Relaxed structures from a DFT study of Se on N's site at the threading screw (c-type) dislocation in AlN (P63mc)

They can include metastable forms and reference structures, such as a clean host or a free molecule. Learned potentials proposed many of the starting structures, and made any amorphous part.

The defect in the dipole's cell (Al336N335Se, charge +1), relaxed in r2SCAN:
672
Lattice="17.0646 -18.8737 2.4891 20.2065 18.8737 -2.4891 0 0 9.9566" pbc="T T T"
N 26.642 11.674 -1.422
N 15.862 14.308 -1.355
N 17.38 11.664 -1.338
N 20.455 11.693 -1.212
N 23.549 11.691 -1.241
N 18.907 14.407 -1.119
N 22.005 14.402 -1.065
Al 14.229 9.872 -1.016
Al 26.671 9.874 -0.874
Al 15.798 7.215 -0.818
Al 17.352 9.876 -0.766
Al 15.806 12.522 -0.834
N 20.457 17.111 -0.827
Al 25.111 7.19 -0.733
Al 20.45 9.889 -0.654
Al 23.559 9.888 -0.689
Al 25.118 12.575 -0.682
Al 18.896 7.188 -0.639
Al 22.001 7.194 -0.609
Al 18.899 12.586 -0.634
Al 22.007 12.585 -0.583
Al 17.341 4.501 -0.546
Al 23.552 4.503 -0.488
Al 17.345 15.28 -0.544
Al 20.442 4.499 -0.447
Al 20.456 15.281 -0.412
Al 18.89 1.809 -0.213
Al 21.985 1.808 -0.189
N 31.323 1.93 -0.165
N 4.924 4.511 -0.121
Al 1.82 0.888 0.064
Al 4.907 0.882 0.074
Al 35.997 0.895 0.097
N 7.985 4.614 0.09
Al 14.115 -0.925 0.203
Al 23.526 -0.882 0.166
Al 7.944 0.923 0.241
Al 32.84 0.991 0.181
N 9.337 2.073 0.169
N 32.844 4.538 0.155
Al 26.614 -0.951 0.39
N 9.597 7.204 0.404
Al 15.764 -3.581 0.498
Al 6.459 3.594 0.47
N 11.065 -4.506 0.596
Al 25.065 -3.609 0.576
N 11.16 4.502 0.587
N 11.15 9.882 0.553
N 29.775 -4.529 0.714
Al 11.064 1.492 0.671
N 29.687 4.476 0.671
Al 12.663 -3.532 0.822
Al 31.342 3.554 0.834
Al 7.978 6.344 0.806
N 12.707 7.198 0.764
Al 26.596 -6.355 0.918
Al 9.449 3.768 0.878
N 28.183 7.181 0.884
N 14.256 9.885 0.884
N 7.976 -4.491 1.048
Al 28.076 -3.784 1.015
N 12.872 1.958 1.038
N 26.631 9.871 1.026
N 31.496 -1.995 1.143
Al 29.709 -1.553 1.087
N 14.279 4.549 1.102
N 15.814 7.204 1.082
N 17.36 9.89 1.134
N 15.809 12.577 1.063
Al 11.128 -6.289 1.173
N 9.562 -1.74 1.213
N 26.608 4.485 1.164
Al 11.115 6.297 1.169
N 25.076 7.186 1.163
N 20.446 9.895 1.247
N 23.538 9.894 1.211
N 25.089 12.592 1.22
Al 9.571 -8.997 1.313
Al 29.734 -6.336 1.291
N 4.9 -4.48 1.336
Al 29.781 6.27 1.267
N 18.898 7.179 1.261
N 21.989 7.185 1.292
Al 12.668 8.985 1.325
N 18.901 12.607 1.267
N 21.995 12.602 1.317
N 17.341 4.47 1.354
N 23.531 4.477 1.414
N 17.343 15.312 1.355
Al 8.015 -6.305 1.545
Al 9.563 -3.622 1.503
N 6.431 -1.778 1.516
N 28.081 1.758 1.457
N 20.435 4.472 1.454
Al 28.221 8.976 1.465
Al 14.224 11.667 1.477
N 20.448 15.305 1.487
Al 31.353 -3.756 1.617
N 34.42 -1.738 1.57
N 15.764 1.745 1.588
N 25.031 1.773 1.644
Al 12.701 3.676 1.561
Al 14.233 6.337 1.58
Al 15.787 8.996 1.625
N 3.353 -1.771 1.65
N 18.872 1.767 1.688
N 21.969 1.77 1.713
Al 28.191 3.651 1.668
Al 26.654 6.307 1.658
Al 25.101 8.985 1.723
Al 26.651 11.648 1.661
Al 17.346 11.675 1.744
Al 15.787 14.35 1.736
Al 17.331 6.292 1.821
Al 18.893 8.984 1.803
Al 21.997 8.992 1.839
Al 23.552 11.684 1.838
Al 6.468 -3.612 1.905
Al 15.767 3.602 1.923
Al 20.439 6.293 1.926
Al 23.545 6.3 1.881
Al 20.445 11.688 1.865
N 17.302 -0.931 2.002
N 20.428 -0.923 2.006
N 1.812 0.926 1.964
N 4.91 0.929 1.979
N 35.972 0.937 1.992
Al 25.09 3.619 2.01
Al 18.886 14.387 1.958
Al 22 14.38 2.013
Al 3.359 -3.601 2.061
N 14.093 -0.979 2.123
N 23.544 -0.927 2.068
N 7.95 0.937 2.106
N 32.775 1.015 2.103
Al 18.875 3.599 2.091
Al 21.982 3.604 2.118
Al 7.885 -0.891 2.213
Al 32.863 -0.876 2.201
Al 10.672 -0.725 2.197
Al 14.129 0.943 2.194
N 18.883 -14.365 2.309
N 18.872 -3.609 2.273
N 21.988 -3.609 2.305
Al 4.897 -0.912 2.321
N 26.648 -0.949 2.254
Al 35.975 -0.899 2.342
Al 29.302 0.647 2.257
Al 17.307 0.908 2.349
Al 20.447 17.071 2.252
N 15.767 -14.352 2.388
N 20.432 -6.29 2.45
N 15.751 -3.618 2.393
Al 1.807 -0.906 2.353
Al 20.414 0.911 2.396
Al 23.498 0.917 2.413
Al 26.497 0.909 2.354
N 10.977 0.992 2.432
N 6.478 3.62 2.376
N 17.326 -11.675 2.496
N 20.435 -11.672 2.475
N 18.879 -8.982 2.516
N 17.32 -6.295 2.493
N 25.1 -3.619 2.477
N 23.528 -11.643 2.602
N 15.77 -8.994 2.622
N 21.985 -8.973 2.557
N 23.546 -6.297 2.559
N 14.207 -11.663 2.667
N 25.1 -8.992 2.745
N 14.205 -6.339 2.687
N 12.634 -3.684 2.727
Al 15.737 -1.769 2.734
Al 18.864 -1.781 2.681
Al 21.972 -1.782 2.713
Al 3.366 1.785 2.655
Al 34.435 1.806 2.729
N 9.554 3.694 2.737
N 31.305 3.732 2.728
N 8.025 6.325 2.705
Al 17.333 -15.282 2.844
Al 20.431 -15.291 2.837
N 26.646 -6.321 2.818
N 29.688 -1.071 2.835
Al 6.441 1.784 2.763
N 12.637 -8.993 2.874
Al 20.423 -4.476 2.93
N 28.174 -3.67 2.903
Al 25.067 -1.787 2.853
Al 14.233 -15.262 2.989
Al 18.883 -12.589 3.016
N 11.067 -11.683 2.976
Al 17.324 -4.477 2.973
Al 23.519 -4.484 3.034
Al 9.494 1.847 3.037
Al 4.914 4.487 2.955
Al 15.784 -12.579 3.109
Al 21.974 -12.586 3.072
Al 17.337 -9.89 3.134
Al 20.428 -9.884 3.105
Al 18.88 -7.181 3.074
Al 21.971 -7.177 3.111
N 11.079 -6.305 3.074
N 11.156 6.276 3.07
Al 23.512 -9.872 3.228
N 9.528 -8.994 3.211
Al 15.789 -7.201 3.19
N 29.767 -6.311 3.185
Al 14.239 -4.54 3.175
Al 7.979 4.519 3.222
Al 32.912 4.565 3.208
N 29.735 6.304 3.17
N 12.702 8.969 3.225
Al 12.679 -12.566 3.346
Al 14.232 -9.881 3.31
Al 25.062 -7.203 3.299
Al 26.582 -4.531 3.336
Al 12.723 -1.962 3.317
Al 28.125 -1.86 3.3
Al 31.418 2.007 3.271
N 7.953 -6.334 3.445
N 9.42 -3.728 3.373
N 28.188 8.986 3.366
N 14.252 11.665 3.377
Al 26.626 -9.887 3.483
Al 12.676 -7.203 3.47
N 31.319 -3.628 3.489
N 12.668 3.519 3.458
N 28.069 3.744 3.522
N 14.247 6.27 3.475
Al 9.562 7.186 3.475
N 15.805 8.973 3.524
Al 11.12 -9.898 3.611
Al 28.174 -7.209 3.606
N 26.602 6.333 3.558
N 25.076 8.995 3.624
Al 11.114 9.874 3.635
N 17.364 11.673 3.642
N 26.631 11.667 3.562
N 15.818 14.35 3.63
Al 11.097 -4.516 3.66
Al 11.072 4.492 3.686
Al 29.764 4.525 3.744
N 17.346 6.267 3.72
N 18.903 8.974 3.703
N 21.991 8.987 3.74
N 23.542 11.699 3.739
Al 9.564 -7.212 3.83
Al 29.714 -4.543 3.783
N 6.426 -3.579 3.815
N 10.962 -1.378 3.796
N 29.65 1.443 3.778
N 15.784 3.56 3.813
N 20.442 6.273 3.825
N 23.53 6.282 3.782
N 20.448 11.696 3.767
N 25.069 3.587 3.916
Al 12.659 7.182 3.854
N 18.894 14.408 3.861
N 22.001 14.407 3.915
N 3.337 -3.574 3.961
N 18.883 3.572 3.989
N 21.979 3.574 4.017
Al 28.218 7.203 3.954
Al 14.221 9.87 3.963
Al 31.24 -1.852 4.146
N 7.905 -0.871 4.061
N 32.821 -0.848 4.093
N 14.12 0.863 4.108
Al 26.66 9.876 4.109
Al 15.787 12.548 4.131
Al 7.964 -4.598 4.164
Al 9.286 -2.06 4.198
N 4.883 -0.878 4.221
N 35.959 -0.872 4.238
N 17.306 0.876 4.241
N 26.552 0.885 4.212
Al 14.193 4.481 4.155
Al 15.773 7.185 4.159
Al 25.087 7.223 4.249
Al 17.338 9.875 4.21
N 20.452 17.11 4.152
N 1.797 -0.877 4.252
N 20.423 0.881 4.294
N 23.515 0.883 4.31
Al 12.446 1.758 4.262
Al 27.971 2.054 4.314
Al 26.607 4.604 4.28
Al 18.881 7.186 4.337
Al 20.441 9.891 4.325
Al 23.548 9.899 4.291
Al 18.89 12.587 4.344
Al 25.114 12.581 4.297
Al 4.899 -4.505 4.414
Al 17.309 4.491 4.43
Al 21.988 7.199 4.37
Al 22.001 12.589 4.396
Al 17.328 15.285 4.432
Al 20.426 4.5 4.531
Al 23.529 4.513 4.49
N 15.804 -1.824 4.63
N 18.893 -1.808 4.58
N 22.005 -1.807 4.613
Al 34.369 -1.793 4.638
N 3.398 1.814 4.554
Al 15.701 1.8 4.607
N 34.512 1.857 4.61
Al 20.449 15.282 4.566
N 17.325 -15.25 4.743
N 20.435 -15.259 4.737
Al 3.348 -1.808 4.736
Al 6.433 -1.811 4.653
N 6.53 1.809 4.664
N 20.443 -4.493 4.831
N 25.141 -1.805 4.751
Al 18.853 1.808 4.758
Al 21.964 1.816 4.797
Al 25.052 1.836 4.753
N 14.21 -15.224 4.884
N 18.885 -12.57 4.916
N 17.333 -4.502 4.872
N 23.563 -4.494 4.936
N 9.713 1.853 4.895
N 4.95 4.503 4.857
N 15.771 -12.557 5.009
N 21.991 -12.567 4.973
N 17.335 -9.885 5.033
N 20.44 -9.877 5.006
N 18.887 -7.188 4.974
N 21.997 -7.182 5.011
Al 1.841 0.889 5.042
Al 17.335 -17.079 5.147
N 23.544 -9.872 5.127
N 15.791 -7.219 5.088
N 14.266 -4.613 5.071
Al 17.343 -0.882 5.075
Al 20.436 -0.881 5.084
Al 23.538 -0.874 5.141
Al 4.947 0.88 5.064
Al 36.033 0.899 5.061
N 31.678 2.189 5.072
N 8.065 4.514 5.112
N 32.95 4.669 5.101
N 12.661 -12.511 5.235
N 14.215 -9.863 5.207
N 25.106 -7.198 5.196
N 26.664 -4.51 5.225
N 12.91 -2.076 5.15
N 28.303 -1.788 5.202
Al 14.301 -0.928 5.228
Al 8.138 0.918 5.17
Al 33.013 0.986 5.22
Al 26.645 -0.845 5.319
Al 18.886 -14.387 5.388
N 26.662 -9.892 5.381
N 12.647 -7.203 5.372
Al 18.885 -3.576 5.352
Al 21.984 -3.576 5.384
N 9.613 7.196 5.373
Al 15.79 -14.376 5.469
N 11.089 -9.883 5.511
N 28.215 -7.213 5.504
Al 20.433 -6.274 5.529
Al 15.789 -3.595 5.459
Al 6.485 3.578 5.465
N 11.154 9.888 5.534
Al 17.342 -11.686 5.575
Al 20.432 -11.684 5.553
Al 18.887 -8.981 5.594
Al 21.977 -8.974 5.638
Al 17.34 -6.282 5.568
Al 23.531 -6.279 5.639
N 11.085 -4.504 5.56
Al 25.079 -3.574 5.57
Al 11.179 -1.504 5.649
Al 30.004 1.54 5.565
N 11.181 4.499 5.579
N 29.747 4.507 5.635
Al 14.245 -11.658 5.742
Al 23.516 -11.671 5.691
Al 15.8 -8.994 5.702
N 9.534 -7.202 5.731
N 29.761 -4.545 5.67
Al 25.077 -8.991 5.824
Al 14.266 -6.347 5.78
Al 9.584 3.523 5.801
Al 8.02 6.29 5.777
N 12.704 7.19 5.75
Al 26.626 -6.304 5.893
Al 12.796 -3.774 5.857
Al 28.176 -3.6 5.934
Al 31.488 3.824 5.871
N 28.188 7.198 5.857
N 14.254 9.886 5.861
Al 12.679 -8.991 5.952
N 9.37 -1.964 6.01
N 14.266 4.483 6.037
N 26.642 9.894 6.009
N 15.815 12.571 6.03
Al 11.129 -11.674 6.062
Al 11.126 -6.303 6.138
N 7.962 -4.554 6.068
N 31.275 -1.928 6.069
N 15.807 7.187 6.055
N 17.358 9.883 6.108
N 12.682 1.732 6.203
N 28.179 1.887 6.154
N 26.631 4.522 6.183
Al 11.114 6.279 6.16
Al 29.784 6.296 6.244
N 18.898 7.179 6.238
N 25.083 7.198 6.15
N 20.448 9.895 6.226
N 23.542 9.901 6.191
N 18.903 12.604 6.246
N 25.1 12.604 6.197
Al 9.572 -8.993 6.288
Al 29.721 -6.32 6.273
N 4.896 -4.472 6.315
Al 29.725 -1.016 6.282
N 17.342 4.475 6.332
N 21.992 7.185 6.271
Al 12.671 8.981 6.303
N 22 12.604 6.296
N 17.358 15.317 6.341
N 20.443 4.473 6.432
N 23.542 4.475 6.39
Al 28.228 8.991 6.444
Al 14.227 11.669 6.449
Al 8.008 -6.343 6.548
Al 9.54 -3.683 6.531
Al 31.28 -3.686 6.53
N 34.38 -1.754 6.535
N 6.477 -1.749 6.549
N 15.814 1.774 6.511
Al 12.68 3.612 6.491
Al 14.228 6.294 6.534
N 20.46 15.306 6.465
N 3.364 -1.767 6.636
N 25.124 1.764 6.647
Al 28.218 3.642 6.627
Al 15.784 8.985 6.598
Al 26.674 11.683 6.639
N 18.893 1.771 6.659
N 21.999 1.772 6.695
Al 26.665 6.329 6.655
Al 25.109 9 6.705
Al 17.35 11.666 6.719
Al 15.819 14.32 6.707
Al 17.332 6.293 6.798
Al 18.895 8.983 6.78
Al 22.001 8.993 6.817
Al 20.45 11.687 6.843
Al 23.562 11.691 6.815
Al 6.472 -3.606 6.885
N 30.454 0.483 6.891
N 1.845 0.927 6.941
Al 15.774 3.607 6.9
Al 20.443 6.294 6.903
Al 23.552 6.301 6.859
Al 18.901 14.382 6.936
N 17.363 -17.049 7.041
Al 3.359 -3.597 7.043
N 17.343 -0.929 6.981
N 20.446 -0.921 6.984
N 23.553 -0.924 7.037
N 4.956 0.93 6.958
N 36.039 0.944 6.96
Al 25.109 3.62 6.99
Al 22.013 14.382 6.991
N 14.297 -0.943 7.094
Al 32.815 -0.857 7.14
N 8.161 0.976 7.089
N 33.068 0.966 7.065
Al 18.883 3.602 7.065
Al 21.993 3.605 7.099
Al 8.111 -0.948 7.159
N 26.669 -0.92 7.21
Al 11.575 0.708 7.182
Al 14.36 0.883 7.204
Al 20.476 17.075 7.226
N 18.899 -14.366 7.288
N 18.886 -3.608 7.253
N 21.997 -3.607 7.283
Al 1.813 -0.905 7.33
Al 4.932 -0.909 7.304
Al 35.961 -0.892 7.3
Al 17.346 0.911 7.323
Al 26.733 0.986 7.307
N 15.794 -14.345 7.367
N 20.44 -6.292 7.429
N 15.773 -3.62 7.366
N 11.266 -1.008 7.414
Al 20.438 0.913 7.371
Al 23.552 0.918 7.383
N 6.5 3.617 7.36
N 17.339 -11.671 7.474
N 20.448 -11.676 7.454
N 18.888 -8.983 7.494
N 21.996 -8.981 7.537
N 17.33 -6.296 7.469
N 23.553 -6.294 7.538
N 25.108 -3.6 7.465
N 23.554 -11.673 7.586
N 14.239 -11.62 7.642
N 15.782 -8.98 7.602
Al 3.394 1.785 7.629
N 25.108 -8.994 7.721
N 14.223 -6.324 7.68
N 12.691 -3.7 7.717
Al 18.887 -1.78 7.664
Al 21.985 -1.779 7.692
Al 6.514 1.766 7.698
Al 34.532 1.81 7.748
N 31.328 3.638 7.71
N 9.613 3.677 7.706
N 8.039 6.335 7.668
Al 17.35 -15.282 7.824
Al 20.448 -15.292 7.815
N 26.66 -6.314 7.784
N 28.217 -3.616 7.823
Al 15.807 -1.786 7.756
Al 25.076 -1.756 7.819
N 12.645 -8.979 7.853
Al 17.337 -4.482 7.949
Al 20.432 -4.478 7.909
Al 31.468 1.74 7.896
Al 4.926 4.48 7.937
Al 14.258 -15.251 7.958
Al 18.893 -12.589 7.995
N 11.087 -11.66 7.967
N 11.085 -6.28 8.039
Al 23.527 -4.48 8.014
Al 12.751 -1.855 8.024
Al 15.796 -12.57 8.084
Al 21.987 -12.594 8.054
Al 17.344 -9.886 8.114
Al 20.435 -9.887 8.084
Al 18.886 -7.182 8.052
Al 21.979 -7.181 8.089
N 29.732 6.235 8.146
N 11.162 6.297 8.061
Al 23.527 -9.888 8.204
N 9.534 -8.973 8.19
Al 15.801 -7.193 8.177
N 29.771 -6.277 8.177
Al 14.268 -4.523 8.203
Al 8.007 4.533 8.151
Al 32.908 4.498 8.223
N 12.709 8.981 8.202
Al 12.727 -12.497 8.341
Al 14.246 -9.856 8.292
Al 25.072 -7.201 8.27
Al 26.609 -4.521 8.273
Al 28.021 -1.856 8.314
Al 9.524 1.954 8.292
N 28.194 8.963 8.344
N 14.266 11.664 8.349
Al 12.68 -7.189 8.444
N 7.993 -6.275 8.443
N 9.573 -3.527 8.428
N 12.823 3.72 8.36
N 14.289 6.325 8.435
Al 26.632 -9.894 8.459
N 31.35 -3.586 8.452
N 28.177 3.456 8.548
Al 9.565 7.19 8.458
N 15.82 8.99 8.498
Al 11.124 -9.878 8.593
Al 28.18 -7.198 8.586
Al 11.146 4.507 8.645
N 26.642 6.261 8.55
N 25.092 8.976 8.602
Al 11.116 9.87 8.612
Al 11.169 -4.5 8.659
Al 29.81 4.435 8.735
N 17.361 6.276 8.701
N 18.913 8.973 8.681
N 22 8.982 8.718
Al 9.581 -7.191 8.822
Al 29.73 -4.495 8.765
N 6.457 -3.564 8.776
N 11.285 1.366 8.777
N 15.817 3.574 8.809
N 20.453 6.272 8.803
N 23.543 6.271 8.757
Al 12.677 7.197 8.82
N 3.356 -3.572 8.942
N 25.082 3.561 8.883
Al 28.234 7.173 8.944
N 18.904 3.572 8.965
N 21.995 3.572 8.998
Al 8.045 -4.489 9.122
N 8.12 -0.866 9.073
N 32.963 -0.819 9.05
Se 29.724 -0.118 9.141
N 14.343 0.864 9.05
Al 9.785 -1.767 9.228
N 1.823 -0.876 9.229
N 4.939 -0.876 9.196
N 36.006 -0.859 9.202
N 26.625 0.849 9.231
N 17.363 0.876 9.222
Al 12.959 2.051 9.183
Al 26.669 4.49 9.237
Al 14.277 4.589 9.155
Al 31.621 -1.957 9.306
N 20.443 0.878 9.269
N 23.534 0.867 9.277
Al 4.929 -4.493 9.39
N 3.367 1.816 9.528
Al 6.538 -1.804 9.569
N 18.87 -1.808 9.564
N 21.992 -1.811 9.593
Al 34.458 -1.779 9.62
N 6.449 1.825 9.593
Al 15.809 1.806 9.649
Al 28.146 1.81 9.553
N 20.449 -15.258 9.714
N 17.34 -15.249 9.725
Al 3.385 -1.805 9.705
N 15.729 -1.809 9.658
N 25.106 -1.83 9.724
Al 25.083 1.809 9.699
N 34.441 1.842 9.651
N 20.43 -4.494 9.81
N 14.233 -15.231 9.862
N 18.886 -12.567 9.895
N 17.308 -4.496 9.851
N 23.542 -4.508 9.913
N 12.547 -1.859 9.881
N 15.773 -12.553 9.984
N 21.995 -12.573 9.953
N 17.326 -9.876 10.013
N 20.436 -9.878 9.984
N 18.876 -7.184 9.953
N 21.986 -7.186 9.988
Al 17.369 -17.081 10.127
N 23.538 -9.88 10.1
N 15.764 -7.193 10.074
N 14.187 -4.517 10.094
Al 17.308 -0.881 10.064
Al 20.423 -0.883 10.063
N 12.66 -12.555 10.237
N 14.206 -9.87 10.191
N 25.085 -7.226 10.168
N 26.613 -4.607 10.169
N 28.1 -2.1 10.195
N 12.632 -7.199 10.342
Al 18.87 -3.577 10.33
Al 15.798 -14.369 10.442
Al 18.896 -14.385 10.366
N 26.662 -9.891 10.36
Al 21.972 -3.58 10.362
Al 20.434 -11.685 10.531
N 11.084 -9.9 10.491
N 28.214 -7.214 10.486
Al 20.424 -6.275 10.507
Al 17.34 -11.681 10.553
Al 18.882 -8.978 10.572
Al 21.973 -8.978 10.614
Al 17.327 -6.276 10.551
Al 23.52 -6.29 10.614
Al 14.241 -11.671 10.729
Al 23.52 -11.676 10.66
Al 15.786 -8.983 10.682
N 9.537 -7.201 10.718
Al 25.068 -9.006 10.801
Al 14.224 -6.296 10.752
Al 12.671 -8.99 10.931
Al 11.12 -11.7 11.036
N 17.333 -17.051 12.028
